We ran HSE06 hybrid DFT on the (100) facet of CaNi₂In₂ (I4/mmm) (6.5 Å film) and found that its D(E) averaged from about 0.2 eV below to about 0.2 eV above EF is 0.362 states/eV per atom. We ran r2SCAN meta-GGA on CaScTaIr₂ (I4̄m2) and found that its D(E) averaged from about 0.2 eV below to about 0.2 eV above EF is 0.683 states/eV per atom. We ran r2SCAN meta-GGA on the (100) facet of MgNiSn₂ (Cmmm) (4.6 Å film) and found that its D(E) averaged from about 0.2 eV below to about 0.2 eV above EF is 0.563 states/eV per atom. When the (001) facet of Ca₃CrN₃ (Cmcm) (10.0 Å film) is calculated with DFT-LDA, the D(E) averaged from about 0.2 eV below to about 0.2 eV above EF is 0.353 states/eV per atom, the degree of spin polarisation around EF is 42.56 % and the highest spin moment of any atom is 0.816 Bohr magnetons. We ran HSE06 hybrid DFT on the (100) surface of BaMg2AgZn (I4mm) (6.8 Å film) (remark: doubtful) and found that its D(E) averaged from about 0.2 eV below to about 0.2 eV above EF is 0.664 states/eV per atom. We ran DFT (PBEsol) on Zr₅C₄ (R3̄m) and found that its D(E) averaged from about 0.2 eV below to about 0.2 eV above EF is 0.413 states/eV per atom, its Voigt–Reuss–Hill shear modulus is 40.51 GPa, its Young's modulus (Voigt–Reuss–Hill average) is 112.9 GPa, its C11 is 364.9 GPa, its C12 is 110.9 GPa and its C13 is 87.92 GPa. We ran r2SCAN meta-GGA on Ti₃SnC (P4/mbm) and found that its D(E) averaged from about 0.2 eV below to about 0.2 eV above EF is 0.891 states/eV per atom. We ran DFT (PBEsol) on the (100) facet of Y₂ScAu₂ (P4/mbm) (11.9 Å film) and found that its D(E) averaged from about 0.2 eV below to about 0.2 eV above EF is 1.119 states/eV per atom. When SnAsTe₃ (P2₁/m) is calculated with PBEsol+D3(BJ), the D(E) averaged from about 0.2 eV below to about 0.2 eV above EF is 0.426 states/eV per atom. When the (010) facet of Y₂FeNiGe₄ (Amm2) (4.1 Å film) is calculated with r2SCAN meta-GGA, the D(E) averaged from about 0.2 eV below to about 0.2 eV above EF is 0.564 states/eV per atom. We ran DFT (PBEsol) on the (112̄0) facet of MgHfAs₂ (R3̄m) (11.4 Å film) and found that its D(E) averaged from about 0.2 eV below to about 0.2 eV above EF is 0.148 states/eV per atom. We ran HSEsol on the (100) facet of Zr₃CoBi (P2₁/m) (13.5 Å film) and found that its D(E) averaged from about 0.2 eV below to about 0.2 eV above EF is 0.623 states/eV per atom. We ran r2SCAN meta-GGA on the (110) facet of Co₂PtPd (P4/mmm) (5.6 Å film) and found that its D(E) averaged from about 0.2 eV below to about 0.2 eV above EF is 0.878 states/eV per atom, its degree of spin polarisation around EF is -69.95 % and its highest spin moment of any atom is 2.264 Bohr magnetons. When the (001) facet of Au₅Sn₄ (I4/m) (6.1 Å film) is calculated with DFT (PBEsol) (remark: doubtful: the k-mesh, or the interpolation on it, may be too coarse), the D(E) averaged from about 0.2 eV below to about 0.2 eV above EF is 0.335 states/eV per atom. When Hf3Rh2NiGa3 (P-62m) is calculated with DFT (PBEsol), the D(E) averaged from about 0.2 eV below to about 0.2 eV above EF is 0.508 states/eV per atom. We ran HSE06 hybrid DFT on the (100) facet of Ti₄Nb₂CN₅ (C2/m) (13.6 Å film) and found that its D(E) averaged from about 0.2 eV below to about 0.2 eV above EF is 0.328 states/eV per atom. We ran r2SCAN meta-GGA on the (110) facet of La₂InGa (Fm3̄m) (16.2 Å film) and found that its D(E) averaged from about 0.2 eV below to about 0.2 eV above EF is 0.651 states/eV per atom. When the (110) facet of Nb₂Au₃ (I4/mmm) (6.1 Å film) is calculated with HSE06 hybrid DFT, the D(E) averaged from about 0.2 eV below to about 0.2 eV above EF is 0.581 states/eV per atom. We ran rMS-RPBEl on the (100) facet of MgHf₂Ni₂ (P4/mbm) (3.6 Å film) and found that its D(E) averaged from about 0.2 eV below to about 0.2 eV above EF is 0.829 states/eV per atom. We ran DFT (PBEsol) on the (001) facet of W₆Mo (Fmmm) (15.6 Å film) and found that its D(E) averaged from about 0.2 eV below to about 0.2 eV above EF is 0.651 states/eV per atom. We ran DFT (PBEsol) on the (100) facet of Y₂CuSe (Cmcm) (15.4 Å film) and found that its D(E) averaged from about 0.2 eV below to about 0.2 eV above EF is 0.787 states/eV per atom. We ran HSE06 hybrid DFT on a film with its surfaces parallel to the (100) planes of ScNiSn (about 10 Å thick, with Si for the outermost Sn) and found that its D(E) averaged from about 0.2 eV below to about 0.2 eV above EF is 0.372 states/eV per atom. We ran HSE06 hybrid DFT on the (010) facet of Rh₄NiZn (C2/m) (7.9 Å film) and found that its D(E) averaged from about 0.2 eV below to about 0.2 eV above EF is 0.835 states/eV per atom. When the (100) facet of Nb₂WTiO₈ (Cmmm) (10.2 Å film) is calculated with HSE06 hybrid DFT, the D(E) averaged from about 0.2 eV below to about 0.2 eV above EF is 0.238 states/eV per atom. We ran HSE06 hybrid DFT on a film with its surfaces parallel to the (100) planes of PdZrSb₂ (about 8 Å thick (on the ordered crystal's own axes)) and found that its D(E) averaged from about 0.2 eV below to about 0.2 eV above EF is 0.468 states/eV per atom. We ran HSE06 hybrid DFT on Ca₂GaAl₂ (C2/m) and found that its D(E) averaged from about 0.2 eV below to about 0.2 eV above EF is 0.334 states/eV per atom. When an isolated sheet of TaCoTe₂ (P2₁/c) (2 layers) is calculated with r²SCAN+D3(BJ), the D(E) averaged from about 0.2 eV below to about 0.2 eV above EF is 0.454 states/eV per atom. When LiSr2RuO6 (I4/m) is calculated with HSE06 hybrid DFT, the D(E) averaged from about 0.2 eV below to about 0.2 eV above EF is 0.233 states/eV per atom, the degree of spin polarisation around EF is 100 % and the highest spin moment of any atom is 0.665 Bohr magnetons. When the (110) facet of MnCoGa (I4mm) (10.4 Å film) is calculated with HSE06 hybrid DFT, the D(E) averaged from about 0.2 eV below to about 0.2 eV above EF is 0.189 states/eV per atom, the degree of spin polarisation around EF is 51.76 % and the highest spin moment of any atom is 3.992 Bohr magnetons. We ran DFT (PBEsol) on the (110) facet of TaCo₂In (Fm3̄m) (6.4 Å film) and found that its D(E) averaged from about 0.2 eV below to about 0.2 eV above EF is 0.790 states/eV per atom, its highest spin moment of any atom is 0.001 Bohr magnetons and its degree of spin polarisation around EF is -6.68 %. We ran TM on the (010) surface of PtSi2 (Pnnm) (12.0 Å film) and found that its D(E) averaged from about 0.2 eV below to about 0.2 eV above EF is 0.443 states/eV per atom. When the (110) facet of ZrTaIr₂ (P4/mmm) (8.4 Å film) is calculated with r²SCAN+SOC, the D(E) averaged from about 0.2 eV below to about 0.2 eV above EF is 0.818 states/eV per atom.